First-principles data

HgAgCuGeS3Te in P1 / HSE12s / mixing energy relative to Ag2HgGeS3Te and Cu2HgGeS3Te in the Cm structure: 2.594 meV/atom